First-principles data

Q: What does r2SCAN+rVV10 give for intralayer Fe interstitial in free-standing monolayer 1T-PtSe2 (remark: not checked against measurements)?
A: The binding energy of the free neutral atom to the sheet (positive if bound) is 3.22 eV.